Simulation summary

Calculations on MnTi4O10 (space group I41/a, No. 88) with r²SCAN yield a bulk modulus B of 193 GPa.
Calculations on anti-Ruddlesden–Popper Ca4As2O (space group I4/mmm) with r²SCAN yield a bulk modulus B of 62 GPa.